Calculated properties

isolated neutral Rh–La atom pair, lowest-lying state found, measured from the free-atom dissociation limit / scalar-relativistic PBE0 (remark: not checked against measurements) / E$_{int}$ at R = 0.35 Å 9246.7 eV / E$_{int}$ at R = 0.4 Å 6411.5 eV / E$_{int}$ at R = 0.45 Å 4622.3 eV / E$_{int}$ at R = 0.5 Å 3407.4 eV / E$_{int}$ at R = 0.6 Å 1902.4 eV / E$_{int}$ at R = 0.7 Å 1096.3 eV
Langmuir–Hinshelwood reaction between NH$_{3}$* and Cl* giving NH$_{2}$* and HCl* on Mo/N-terminated beta-Mo$_{2}$N(001) / RPBE//rev-vdW-DF2 (remark: the program warned about an electronic state) / activation energy relative to the separately adsorbed reactants 1.76 eV
a-InGaZnO$_{4}$, O atom (bonded to 2 In, 1 Ga and 1 Zn; 3.44 Å from the defect) at interstitial H (charge +1; as a hydroxyl; nearest metals Ga at 2.3 Å, Zn at 2.6 Å, In at 2.8 Å, In at 2.9 Å and In at 3.0 Å) / LAK on r2SCAN geometries (remark: such values missed their lab check; a learned potential made the glass; includes a lasting rearrangement of the glass; the sign means little, as η is near 1) / ¹⁷O quadrupole coupling constant (C_Q) 2.95 MHz
monoclinic HfO2 (P21/c), interstitial N, charge +2, C1 symmetry / PBEsol at r2SCAN's lattice / average distance between the defect N atom and 2 neighboring O atoms 1.369 angstrom
dissociative electron attachment to gas-phase CrO$_{2}$H$_{2}$ yielding O⁻ and Cr(O)H$_{2}$ / PBE0-D3(BJ)//ωB97X-D3(BJ) (remark: not checked against measurements; the double hybrid and the other functionals disagree) / 0 K thermochemical threshold energy 3.10 eV
rock-salt MgO supercell with 1 of its 16 Mg atoms replaced by Be, (001) film at -1% biaxial strain, space group Cm, pseudocubic axes a ≤ b, single domain at 0 K and fixed strain / r2SCAN+rVV10 with PBEsol's Born charges and ε∞ (remark: not checked against measurements; r2SCAN+rVV10 missed a lab check of how strain shifts anatase's soft mode; r2SCAN+rVV10 misses the rise in permittivity seen in real (Be,Mg)O films) / field-induced polarization perpendicular to the film at 1 MV/cm, for the softer field polarity 0.86 μC/cm² / volumetric energy storage density (ESD) at 1 MV/cm across the film thickness in the softer bias polarity 0.43 J/cm³
dissociation step *CH$_{2}$C(CH)O → *CH$_{2}$CO + *CH on the (111) facet of Ir / harmonic transition-state theory on r2SCAN+rVV10//rev-vdW-DF2 (remark: the same calculation in rev-vdW-DF2 missed its lab check on barriers) / log10 of the rate constant of the forward reaction in s⁻¹ at 200 °C 8.9 / log10 of the rate constant of the forward reaction in s⁻¹ at 300 °C 9.6 / log10 of the rate constant of the forward reaction in s⁻¹ at 400 °C 10.1 / log10(k$_{rev}$/s⁻¹) at 300 °C, per site at unit coverages 1.3
commensurately strained In$_{0.5}$Al$_{0.5}$As on (001) In$_{0.5}$Ga$_{0.5}$As, In atom (bonded to 4 As at 2.62 Å; 0.7 Å into the In0.5Al0.5As from the interface) in a stack / PBEsol ΔSCF on HSE06 geometries (remark: atoms' shifts narrowly missed their lab check; one small model of the interface; the alloy is an ordered stand-in; includes this model's interface dipole) / In 3d BE shift (reference: mean peak position inside the In$_{0.5}$Ga$_{0.5}$As) 0.05 eV / initial-state contribution to the In 3d core-level shift relative to the mean line inside the In$_{0.5}$Ga$_{0.5}$As 0.03 eV / final-state part of the In 3d CLS (vs. In$_{0.5}$Ga$_{0.5}$As interior mean) 0.02 eV
RhSi (Pnma), Ni on the Si site ($\mathrm{Ni_{Si}}$) / RPBE (remark: not checked against measurements; it's magnetic in only some functionals) / defect formation energy relative to the lowest-energy Ni site at the Rh-rich limit where a native defect becomes spontaneous 0.00 eV / defect formation energy relative to the lowest-energy Ni site at the Si-rich limit where a native defect becomes spontaneous 4.46 eV / formation energy relative to the most stable Ni site, at the midpoint of the chemical potential range 1.62 eV
amorphous indium gallium zinc oxide with an atomic ratio of In:Ga:Zn = 2:1:1, O atom (bonded to 1 In, 1 Ga and 2 Zn; 3.45 Å from the defect) at an O vacancy holding one H (charge +1; as H on metal; the missing O was bonded to 3 In and 1 Zn; nearest metals In at 1.9 Å, In at 2.5 Å, Zn at 2.6 Å, In at 2.7 Å and In at 3.3 Å) / DFT (r2SCAN) (remark: such values missed their lab check; a learned potential made the glass; includes a lasting rearrangement of the glass) / ¹⁷O quadrupole coupling constant (C_Q) 3.72 MHz / asymmetry parameter of the nuclear quadrupole interaction 0.72
alpha-GaN, antisite N on the Ga sublattice ($\mathrm{N_{Ga}}$), charge +3, spin 1/2, about Cs symmetry, nucleus: Ga with 4 N at 1.94 to 1.96 Å, 3.49 Å from the atom with the most spin / PBEsol on HSE06 geometries (remark: the isotropic part lacks core polarization) / ⁶⁹Ga isotropic hyperfine coupling -14.1 MHz / b(⁶⁹Ga) (axial hf term, A∥ = a + 2b) 0.58 MHz
RhCl$_{2}$(ads) → RhCl(ads) + Cl(ads) on Rh(211) at a CO precoverage of 5.6 nm⁻², lateral cell area: 1.07 nm² / rev-vdW-DF2 / Rh-Cl separation at the saddle point for the dissociating bond 2.85 angstrom / absolute value of the transition-state imaginary frequency, frozen slab 100 cm⁻¹ / q$_{ads}$(TS), net Bader charge -0.45 e / E$_{ZPE}$(TS) − E$_{ZPE}$(IS) -0.01 eV
SiMe3(OH) adsorbed on hydroxylated anatase TiO2(001), with 4.7 terminal OH per nm², associative (non-dissociative) adsorption at 0.78 nm⁻² / r2SCAN+rVV10 (remark: the real surface's reconstruction is left out) / surface deformation energy 0.16 eV / adsorbate contribution to the deformation energy 0.03 eV / interaction energy between the deformed adsorbate and the deformed surface -1.17 eV / change in nonlocal dispersion energy on adsorption -0.28 eV
the gas-phase reaction HiPr-amd → CH3CH(CH3)NHC(CH3)N + CH3CHCH3, HiPr-amd: N,N'-diisopropylacetamidine / a collision-limit estimate on ωB97M(2)//PBE0-D3(BJ) with Lindemann falloff (remark: not checked against measurements) / common logarithm of an upper bound to k in s⁻¹ at 300 °C, N$_{2}$ bath gas at 100 Pa -9.4
the gas-phase reaction cyclo[CH(CH(CH3)2)CH2CH2CH(CH3)CH2CH2] → cyclo[C(CH3)CH2CH2CH(CH(CH3)2)CH2CH] + H2 / ωB97M(2)//PBE0-D3(BJ) (remark: not checked against measurements) / enthalpy of reaction at 298 K 110.4 kJ mol⁻¹
the reaction AlH3(N(CH3)3)* → AlH3* + N(CH3)3* on Al-terminated θ-CuAl2(001) precovered with 2.2 dmap per nm², 1.83 nm² cell, dmap: 1-dimethylamino-2-propoxide / optB88-vdW//rev-vdW-DF2 (remark: the same calculation in rev-vdW-DF2 missed its lab check on clean surfaces' barriers; the surface itself rearranges; no saddle, and the path may rise further) / energy of the highest point on the proposed path relative to the adsorbed reactant 0.22 eV / E$_{max}$(proposed path) − E(gas-phase reactant) -0.80 eV
an isolated pair of neutral Zr and Tc atoms, lowest electronic state found, relative to the separate atoms / scalar-relativistic r2SCAN (remark: not checked against measurements) / E$_{int}$ at R = 0.7 Å 839.8 eV / E$_{int}$ at R = 0.8 Å 508.5 eV / E$_{int}$ at R = 0.9 Å 303.0 eV
O_i in a-In-Ga-Zn-O (In:Ga:Zn = 2:1:2), at a site where it rests at charge 0 as a peroxide ion, with O bonded to Ga at 1.93 Å, In at 2.32 Å, In at 2.50 Å, and O bonded to Ga at 1.99 Å, Zn at 2.05 Å, Fermi level at the conduction band minimum, against ½O2 / hybrid DFT (HSE06) (remark: a learned potential made the glass; not checked against measurements, and a related check on crystals missed; one site in one model) / energy of formation for charge state 0 0.93 eV
OH- and H-passivated Si(100)-2×1 (one of each per dimer, OH lining one side of the row and H the other), surface Si atom (bonded to O and 2 Si, and to O of the adsorbate; 1.5 Å below the adsorbate-free surface's top heavy atom) beside reacted CO2 (inserted into a surface Si-Si bond), adsorbate coverage of 0.85 per nm² / PBEsol ΔSCF on r2SCAN+rVV10 geometries (remark: other products may be lower) / Si 2p3/2 core ionization energy (relative to the vacuum level of the surface with no adsorbate, calibrated using one experimental peak) 105.32 eV / binding energy offset of the silicon 2p3/2 photoemission peak from the substrate's own peak 1.61 eV
amorphous SiO2 with one OH group to six Si (modelled as Si36O75H6), reaction Si-OH + HCl → Si-Cl + H2O of one molecule with one Si-OH bond, at one 1.62 Å bond picked as typical, with the attacked Si bonded to 4 O, and the leaving O to 1 H and 1 Si at an angle of 115° to the bond / PBE0-D3(BJ) on r2SCAN+rVV10 geometries (remark: not checked against measurements; the glass is a bond-switching model) / relative energy ΔE of the reactant complex (free gas + empty glass = 0) -0.15 eV
bare molybdenum(110), reaction HexSH → C6H13* + S* + H* (in which further bonds part too; HexSH = hexanethiol), slab cell with a surface area of 1.12 nm² / r2SCAN+rVV10 (remark: this method missed its lab check on barriers; crowded by its periodic images) / barrier height measured from the adsorbed state 0.74 eV / saddle-point energy relative to the isolated reactants -1.52 eV
Sn(OAc)⁺ + OAc + 2e⁻ channel in electron ionization of gas-phase Sn(OAc)$_{2}$ / ωB97M-V//ωB97X-D3(BJ) (remark: not checked against measurements) / 0 K thermochemical threshold energy 10.81 eV
bare tungsten(110), MoF6 adsorbed, at a gas pressure of 10 Pa, in a 1.13 nm² simulation cell / transition-state theory on rev-vdW-DF2//r2SCAN+rVV10 (remark: this method missed its lab check on desorption) / log10 of the equilibrium fractional coverage by the intact molecule at 250 °C, ignoring reactions 0.0
BClBr⁻ + Cl dissociation channel of electron attachment to an isolated BCl$_{2}$Br molecule / r2SCAN-D4//ωB97X-D3(BJ) (remark: not checked against measurements) / 0 K thermochemical threshold energy 3.66 eV